With r2SCAN, we obtain for Sr3Pt7Si2 [R-3m, rhombohedral] a formation energy per atom of -0.99 eV per atom. With r2SCAN+rVV10, we obtain for CsTl2YI6 [R3, rhombohedral] a formation energy per atom of -1.26 eV per atom. Calculations on Sc4C2SbTe [P-6m2, hexagonal] with r2SCAN yield a formation energy per atom of -0.94 eV per atom. Calculations on SrCuGaAl [R3m] with r2SCAN yield a formation energy per atom of -0.34 eV per atom. With r2SCAN, we obtain for La4Ru2Ag3 [C2/c, monoclinic] a formation energy per atom of -0.20 eV per atom. Calculations on NaAg(BF4)2 [R-3, rhombohedral] with r2SCAN yield a formation energy per atom of -2.83 eV per atom. Calculations on RbPtSi [Cmce, orthorhombic] with r2SCAN yield a formation energy per atom of -0.57 eV per atom. Calculations on Ti2RhGa2 [P4/mbm, tetragonal] with r2SCAN yield a formation energy per atom of -0.62 eV per atom. Calculations on La3ScMg2 [Cmmm, orthorhombic] with r2SCAN yield a formation energy per atom of -0.04 eV per atom. With r2SCAN+rVV10, we obtain for C6H4AgN3O3 [P21/c, monoclinic] a formation energy per atom of -0.02 eV per atom. Calculations on Rb2FeTe2 [Ibam, orthorhombic] with r2SCAN+rVV10 yield a formation energy per atom of -0.83 eV per atom. With r2SCAN, we obtain for Ti5NbIr6 [Immm, orthorhombic] a formation energy per atom of -0.93 eV per atom. Calculations on Cu2ZnTe3 [Cc, monoclinic] with r2SCAN+rVV10 yield a formation energy per atom of -0.17 eV per atom. Calculations on Rb2Re3S6 [C2/c, monoclinic] with r2SCAN yield a formation energy per atom of -0.94 eV per atom. Calculations on Rb3Sm3ZrSe8 [R-3m, rhombohedral] with r2SCAN+rVV10 yield a formation energy per atom of -1.93 eV per atom. Calculations on Sc2O3 [R-3] with r2SCAN yield a formation energy per atom of -3.76 eV per atom. When Sc2O3 (Ia-3) is measured, the formation enthalpy is -1870 kJ/mol. Calculations on La2Cu [Cmcm, orthorhombic] with r2SCAN yield a formation energy per atom of -0.04 eV per atom. With r2SCAN+rVV10, we obtain for CsRb2InAs2 [Ibam, orthorhombic] a formation energy per atom of -0.58 eV per atom. With r2SCAN, we obtain for ErRhSn [P-62m, hexagonal] a formation energy per atom of -0.98 eV per atom. Calculations on Ba2MgMo4(P2O7)4 [P1] with r2SCAN+U yield a formation energy per atom of -2.51 eV per atom. Calculations on NaHgPbAs [F-43m, cubic] with r2SCAN+rVV10 yield a formation energy per atom of -0.18 eV per atom. Calculations on SrPd2As2 [I4/mmm, tetragonal] with r2SCAN yield a formation energy per atom of -0.73 eV per atom. With r2SCAN+rVV10, we obtain for Cd2CP2O6Cl2·5H2O [P-1] a formation energy per atom of -1.32 eV per atom. With r2SCAN+rVV10, we obtain for RaAuAmSe3 [Cmcm, orthorhombic] a formation energy per atom of -1.56 eV per atom.